crystal & case & method & remark & result \\
\hline
low-density a-InGaZnO4 (ρ = 5.24 g/cm³) & Zn atom (bonded to 3 O and 1 H; to 4 O without the defect; 1.78 Å from the defect) at interstitial H (charge -1; as H on metal; nearest metals Zn at 1.7 Å, Zn at 1.8 Å, Zn at 3.5 Å, Ga at 3.6 Å and In at 3.7 Å) & r2SCAN & such values missed their lab check; a learned potential made the glass; usually not the lowest form at this charge; includes a lasting rearrangement of the glass & quadrupole coupling C_Q of ⁶⁷Zn 26.6 MHz; field-gradient asymmetry η 0.42 \\
amorphous In-Ga-Zn oxide (In:Ga:Zn = 1:1:2) & Zn atom (bonded to 4 O; to 5 O without the defect; 3.67 Å from the defect) at interstitial H (charge -1; as a hydroxyl; nearest metals Zn at 2.4 Å, Ga at 2.6 Å, Ga at 2.7 Å, Zn at 3.0 Å and Ga at 3.0 Å) & LAK on r2SCAN geometries & such values missed their lab check; a learned potential made the glass; metals trap two of the electrons, and in HSE06 such forms are almost never as stable as charge +1 & quadrupole coupling C_Q of ⁶⁷Zn -29.8 MHz \\
amorphous oxide with a metal composition of In:Ga:Zn = 2:3:1 & Zn atom (bonded to 6 O at 2.00 to 2.46 Å), quenched structure 1, no defects & HSE06 on r2SCAN geometries & such values missed their lab check; a learned potential made the glass & quadrupole coupling C_Q of ⁶⁷Zn 22.4 MHz \\
amorphous oxide with a metal composition of In:Ga:Zn = 1:3:6 & Zn atom (bonded to 5 O; 2.40 Å from the defect) at interstitial H (charge +1; as a hydroxyl; nearest metals Zn at 2.2 Å, Zn at 2.4 Å, Zn at 2.4 Å, Ga at 2.6 Å and Zn at 2.8 Å) & HSE06 on r2SCAN geometries & such values missed their lab check; a learned potential made the glass; includes a lasting rearrangement of the glass & quadrupole coupling C_Q of ⁶⁷Zn 22.0 MHz \\
amorphous In-Zn oxide (In:Zn = 1:2) & Zn atom (bonded to 4 O; to 5 O without the defect; 2.43 Å from the defect) at an O vacancy (charge +2; the missing O was bonded to 3 In and 2 Zn; nearest metals Zn at 2.2 Å, In at 2.4 Å, In at 2.4 Å, Zn at 2.4 Å and In at 2.6 Å) & r2SCAN & such values missed their lab check; a learned potential made the glass & quadrupole coupling C_Q of ⁶⁷Zn 20.0 MHz; field-gradient asymmetry η 0.61 \\
amorphous oxide with a metal composition of In:Ga:Zn = 2:1:1 & Zn atom (bonded to 5 O; 3.45 Å from the defect) at interstitial H (charge -1; as H on metal; nearest metals Zn at 1.6 Å, Ga at 1.8 Å, In at 3.0 Å, In at 3.2 Å and Zn at 3.3 Å) & HSE06 on r2SCAN geometries & such values missed their lab check; a learned potential made the glass; usually not the lowest form at this charge & quadrupole coupling C_Q of ⁶⁷Zn -24.5 MHz \\
amorphous oxide with a metal composition of In:Ga:Zn = 1:1:4 & Zn atom (bonded to 3 O; to 4 O without the defect; 3.81 Å from the defect) at an O vacancy holding one H (charge +1; as H on metal; the missing O was bonded to 1 In and 2 Zn; nearest metals Zn at 1.8 Å, In at 2.0 Å, Zn at 3.0 Å, Zn at 3.1 Å and Ga at 3.1 Å) & r2SCAN & such values missed their lab check; a learned potential made the glass & quadrupole coupling C_Q of ⁶⁷Zn 53.7 MHz; field-gradient asymmetry η 0.40 \\
amorphous In-Ga-Zn oxide (In:Ga:Zn = 1:3:2) & Zn atom (neighbours O at 1.91, 1.95 and 2.10 Å; H at 1.61 Å; nearest metal Ga at 2.99 Å; 1.61 Å from the defect) at interstitial H (charge -1; as H on metal; nearest metals Zn at 1.6 Å, In at 2.1 Å, Ga at 2.4 Å, Ga at 3.1 Å and Ga at 3.2 Å) & HSE06 on r2SCAN geometries & such values missed their lab check; a learned potential made the glass; usually not the lowest form at this charge; includes a lasting rearrangement of the glass & quadrupole coupling C_Q of ⁶⁷Zn -24.0 MHz; field-gradient asymmetry η 0.64 \\
amorphous In-Zn oxide (In:Zn = 1:3) & Zn atom (bonded to 4 O; 3.22 Å from the defect) at an O vacancy (charge 0; the missing O was bonded to 1 In and 3 Zn; nearest metals Zn at 1.7 Å, In at 1.9 Å, Zn at 2.1 Å, Zn at 2.4 Å and Zn at 3.2 Å) & HSE06 on r2SCAN geometries & such values missed their lab check; a learned potential made the glass; it may ionize in a larger cell & quadrupole coupling C_Q of ⁶⁷Zn -21.5 MHz \\
amorphous oxide with a metal composition of In:Ga:Zn = 4:2:3 & Zn atom (bonded to 5 O; 3.81 Å from the defect) at interstitial H (charge -1; as a hydroxyl; nearest metals In at 2.3 Å, In at 2.5 Å, Zn at 2.5 Å, In at 2.6 Å and In at 2.8 Å) & LAK on r2SCAN geometries & such values missed their lab check; a learned potential made the glass; metals trap two of the electrons, and in HSE06 such forms are almost never as stable as charge +1 & quadrupole coupling C_Q of ⁶⁷Zn -16.0 MHz \\
In-Zn-O in the amorphous phase (In:Zn at. ratio 1:1) & Zn atom (bonded to 4 O at 1.97 to 2.02 Å), quenched structure 2, no defects & r2SCAN & such values missed their lab check; a learned potential made the glass; the sign means little, as η is near 1 & quadrupole coupling C_Q of ⁶⁷Zn 20.0 MHz; field-gradient asymmetry η 0.91 \\
amorphous oxide with a metal composition of In:Ga:Zn = 5:1:3 & Zn atom (bonded to 4 O; 3.75 Å from the defect) at interstitial H (charge -1; as H on metal; nearest metals Zn at 1.7 Å, Ga at 1.7 Å, Zn at 2.8 Å, Zn at 2.9 Å and Ga at 3.1 Å) & HSE06 on r2SCAN geometries & such values missed their lab check; a learned potential made the glass; usually not the lowest form at this charge; includes a lasting rearrangement of the glass & quadrupole coupling C_Q of ⁶⁷Zn 24.9 MHz \\
amorphous In-Ga-Zn oxide (In:Ga:Zn = 3:1:2) & Zn atom (bonded to 6 O at 2.05 to 2.42 Å), defect-free, quenched sample 6 & r2SCAN & such values missed their lab check; a learned potential made the glass & quadrupole coupling C_Q of ⁶⁷Zn 12.5 MHz; field-gradient asymmetry η 0.44 \\
amorphous oxide with a metal composition of In:Ga:Zn = 1:2:1 & Zn atom (bonded to 4 O at 1.85 to 2.05 Å), quenched structure 4, no defects & r2SCAN & such values missed their lab check; a learned potential made the glass; the sign means little, as η is near 1 & quadrupole coupling C_Q of ⁶⁷Zn 22.9 MHz; field-gradient asymmetry η 0.96 \\
amorphous oxide with a metal composition of In:Ga:Zn = 2:1:2 & Zn atom (bonded to 5 O; 2.44 Å from the defect) at an O vacancy holding two H (charge +2; as one H on metal and a hydroxyl; the missing O was bonded to 2 In, 1 Ga and 1 Zn; nearest metals Zn at 1.9 Å, In at 2.2 Å, Ga at 2.4 Å, In at 2.6 Å and Zn at 3.2 Å) & r2SCAN & such values missed their lab check; a learned potential made the glass; the sign means little, as η is near 1 & quadrupole coupling C_Q of ⁶⁷Zn 5.0 MHz; field-gradient asymmetry η 0.92 \\
amorphous In-Ga-Zn oxide (In:Ga:Zn = 4:1:1) & Zn atom (bonded to 5 O; to 4 O without the defect; 2.64 Å from the defect) at interstitial H (charge -1; as a hydroxyl; nearest metals In at 2.5 Å, Zn at 2.6 Å, In at 2.7 Å, In at 2.7 Å and In at 3.0 Å) & LAK on r2SCAN geometries & such values missed their lab check; a learned potential made the glass; it may ionize in a larger cell; metals trap two of the electrons, and in HSE06 such forms are almost never as stable as charge +1 & quadrupole coupling C_Q of ⁶⁷Zn -24.0 MHz \\
amorphous oxide with a metal composition of In:Ga:Zn = 10:1:1 & Zn atom (bonded to 5 O; 3.59 Å from the defect) at interstitial H (charge -1; as H on metal; nearest metals In at 1.8 Å, In at 2.1 Å, In at 2.9 Å, In at 2.9 Å and In at 3.2 Å) & HSE06 on r2SCAN geometries & such values missed their lab check; a learned potential made the glass; usually not the lowest form at this charge & quadrupole coupling C_Q of ⁶⁷Zn 22.2 MHz \\
Ga-Zn-O in the amorphous phase (Ga:Zn at. ratio 1:1) & Zn atom (bonded to 4 O at 1.92 to 2.08 Å), quenched structure 1, no defects & r2SCAN with semicore states & such values missed their lab check; a learned potential made the glass & quadrupole coupling C_Q of ⁶⁷Zn 21.0 MHz \\
amorphous Ga-Zn oxide (Ga:Zn = 1:5) & Zn atom (bonded to 4 O at 1.95 to 2.33 Å), defect-free, quenched sample 2 & LAK on r2SCAN geometries & such values missed their lab check; a learned potential made the glass & quadrupole coupling C_Q of ⁶⁷Zn 32.2 MHz \\
amorphous In-Ga-Zn oxide (In:Ga:Zn = 2:1:3) & Zn atom (bonded to 4 O; 2.46 Å from the defect) at interstitial H (charge -1; as a hydroxyl; nearest metals Zn at 2.4 Å, Zn at 2.5 Å, In at 2.6 Å, In at 2.6 Å and In at 2.7 Å) & HSE06 on r2SCAN geometries & such values missed their lab check; a learned potential made the glass; metals trap two of the electrons, and in HSE06 such forms are almost never as stable as charge +1; includes a lasting rearrangement of the glass; the sign means little, as η is near 1 & quadrupole coupling C_Q of ⁶⁷Zn 17.1 MHz \\
amorphous oxide with a metal composition of In:Ga:Zn = 5:1:6 & Zn atom (bonded to 4 O; 3.01 Å from the defect) at an O vacancy holding one H (charge +1; as H on metal; the missing O was bonded to 2 In and 2 Zn; nearest metals Zn at 1.9 Å, In at 2.0 Å, In at 2.2 Å, Zn at 2.4 Å and Zn at 3.0 Å) & LAK on r2SCAN geometries & such values missed their lab check; a learned potential made the glass & quadrupole coupling C_Q of ⁶⁷Zn 14.9 MHz \\